Relaxed structures from a DFT study of F on O's site next to F on O's site in Y2O3 (Ia-3)

They can include metastable forms, forms that only their symmetry keeps from distorting, and reference structures, such as a clean host or a free molecule. Many lattices were held, and may come from another functional. Learned potentials proposed many of the starting structures, and made any amorphous part.

A supercell with the defect (2 F, 94 O and 64 Y atoms, charge +1, net moment 1 μB), relaxed in HSE06:
160
Lattice="0 -10.6089 -10.6089 -10.6089 10.6089 0 10.6089 0 -10.6089" pbc="T T T"
O 6.798 -6.681 -20.17
O 9.565 -9.114 -19.839
O 1.379 -1.045 -19.731
Y 7.625 -5.299 -18.574
Y -2.3 0.003 -18.564
Y 5.304 -2.658 -18.218
Y 0.004 2.662 -18.233
O 9.234 -6.348 -17.406
O 3.924 -4.26 -17.39
O 1.381 1.046 -17.4
O 6.348 -6.788 -17.294
O 1.047 -3.812 -17.325
O -1.035 -1.487 -17.29
O 6.793 -3.924 -16.953
O -1.48 1.38 -16.952
O 3.813 -1.379 -16.949
Y 7.958 -7.61 -15.918
Y 5.304 -5.31 -15.908
Y 2.653 -3.012 -15.927
Y -2.642 -2.297 -15.904
Y -5.299 0 -15.91
Y -0.005 -0.008 -15.906
Y 2.65 2.321 -15.93
O 3.789 -6.678 -14.874
O -1.467 -3.935 -14.876
O 9.12 -3.925 -14.871
O -3.815 1.383 -14.864
O 1.503 -1.399 -14.806
O 1.378 -4.347 -14.563
O 4.244 -3.82 -14.469
O -4.253 -1.486 -14.53
O 6.352 -1.486 -14.534
O 1.06 1.494 -14.535
O -1.044 3.815 -14.533
O 3.924 -9.558 -14.427
O 6.681 -6.348 -14.425
O -1.361 -1.06 -14.405
O 3.931 1.047 -14.42
Y 5.294 -7.946 -13.613
Y 0.034 -2.778 -13.648
Y -2.313 -5.311 -13.257
Y 2.921 -5.3 -13.292
Y -2.995 -0.008 -13.263
Y 7.624 0.021 -13.261
Y 2.348 0.059 -13.316
Y -2.304 5.307 -13.271
Y 5.361 -2.606 -12.959
Y -0.003 -7.963 -12.923
Y -5.306 -2.651 -12.911
Y -0.003 2.663 -12.921
O 1.394 -6.403 -12.126
O -3.929 -4.258 -12.095
O 6.667 -4.251 -12.109
O 3.861 -1.111 -12.097
O -6.688 -1.045 -12.098
O -1.382 1.055 -12.079
O 1.376 4.248 -12.101
O 4.26 -6.725 -11.995
O -1.082 -3.774 -12.008
F 0.897 -1.347 -11.986
O -4.276 1.506 -11.987
O 6.345 1.489 -11.987
O 4.261 3.815 -11.989
O -1.055 6.793 -11.989
O 1.495 -9.238 -11.653
O -1.468 -6.662 -11.659
O 6.785 -1.373 -11.667
O 1.497 1.357 -11.659
O -1.506 3.923 -11.659
O -3.819 -1.369 -11.65
F 3.962 -3.922 -11.501
Y 0.074 -5.235 -10.677
Y 0.004 -10.606 -10.611
Y 2.657 -7.61 -10.612
Y -5.301 -5.299 -10.608
Y -2.656 -2.985 -10.61
Y -7.96 -2.306 -10.613
Y 2.609 -2.29 -10.564
Y -5.314 -0.002 -10.609
Y 5.308 0.003 -10.603
Y -2.673 2.304 -10.619
Y 7.97 2.322 -10.608
Y 2.66 3.002 -10.611
Y -5.183 5.203 -10.569
Y -0.005 5.301 -10.609
Y -2.647 7.614 -10.606
Y -0.059 0.13 -10.518
O -1.481 -1.345 -9.561
O -6.796 1.384 -9.555
O 3.818 1.369 -9.571
O 1.486 6.678 -9.578
O -1.497 9.232 -9.568
O 1.55 -3.895 -9.508
O -3.782 3.905 -9.537
O 1.07 -6.769 -9.245
O -4.253 -3.812 -9.224
O -6.352 -1.492 -9.225
O 4.251 -1.523 -9.245
O 1.381 -1.034 -9.193
O -1.075 1.524 -9.209
O 1.041 3.801 -9.237
O -4.254 6.772 -9.23
O -1.352 -4.235 -9.134
O -3.932 1.042 -9.114
O 6.683 1.038 -9.128
O -6.649 4.262 -9.124
O 3.925 4.255 -9.123
O -1.384 6.349 -9.12
Y -0.006 -2.653 -8.291
Y -5.306 2.634 -8.28
Y 5.31 2.656 -8.306
Y 0.002 7.959 -8.314
Y -7.617 -0.006 -7.959
Y 3.013 0.002 -7.953
Y 2.306 5.303 -7.969
Y 2.324 -5.308 -7.944
Y -2.328 0.001 -7.934
Y -2.987 5.311 -7.93
Y 0.005 2.654 -7.599
Y -5.297 7.949 -7.603
O -3.929 -1.046 -6.787
O 1.379 1.021 -6.814
O -1.391 4.235 -6.813
O -6.674 6.348 -6.784
O -3.918 9.562 -6.792
O 1.045 -3.812 -6.676
O -1.049 -1.494 -6.688
O -6.349 1.487 -6.677
O 4.259 1.482 -6.694
O -4.263 3.816 -6.676
O 3.82 -1.383 -6.358
O -9.116 3.926 -6.352
O 1.488 3.908 -6.375
O -1.492 1.372 -6.344
O -3.803 6.687 -6.339
Y -0.016 5.28 -5.356
Y 0.003 -5.302 -5.306
Y -2.641 -2.311 -5.308
Y -5.301 0.005 -5.318
Y 0.003 -0.005 -5.301
Y 2.652 2.299 -5.31
Y -2.656 2.992 -5.302
Y -5.302 5.309 -5.295
Y -7.954 7.609 -5.298
O 1.49 -1.384 -4.26
O -3.818 1.378 -4.259
O -6.791 3.923 -4.259
O 1.045 1.485 -3.935
O -1.053 3.807 -3.937
O -6.349 6.795 -3.918
O -1.382 -1.046 -3.816
O -3.923 4.258 -3.808
O -9.229 6.347 -3.811
Y 0.003 -2.653 -2.998
Y -5.297 2.667 -2.996
Y 2.305 -0.002 -2.653
Y -7.609 5.307 -2.65
O -1.382 1.051 -1.488
O -9.569 9.118 -1.381
O -6.794 6.684 -1.042
